Within DFT-r2SCAN, the (100) surface of Ti2CuH2 [I4/mmm] (6.2 Å film) is found to have a surface energy γ of 1.87 J/m².

Within DFT-r2SCAN, the (11-20) surface of TiVInC [P63mc] (7.6 Å film) is found to have a surface energy γ of 2.25 J/m².

a (11$\bar{2}$0)-oriented trigonal Cd$_2$HgSSe$_2$ surface [No. 156] (10.6 Å film) was studied in DFT (LDA), where its surface energy γ equals 0.40 J/m².

Within DFT-HSE06, the (100) surface of GdScGe [I4/mmm] (8.4 Å film) (remark: doubtful: it includes the strain energy of another functional's geometry) is found to have a surface energy γ of 1.30 J/m².

Within DFT (LDA), the (110) surface of YScN2 [I41/amd] (16.6 Å film) (remark: doubtful: it includes the strain energy of another functional's geometry) is found to have a surface energy γ of 2.42 J/m².

a (10$\bar{1}$0)-oriented hexagonal ZrNiAl surface [No. 189] (11.8 Å film) was studied in DFT-r2SCAN, where its surface energy γ equals 2.28 J/m².

Within DFT (LDA), a (010)-oriented monoclinic NiCu$_4$Al$_2$ surface [No. 8] (8.9 Å film) (remark: doubtful: it includes the strain energy of another functional's geometry) is found to have a surface energy γ of 1.98 J/m².

a (001)-oriented tetragonal Ta$_2$MoO$_6$ surface [No. 136] (12.8 Å film) was studied in r2SCAN+rVV10, where its surface energy γ equals 2.74 J/m².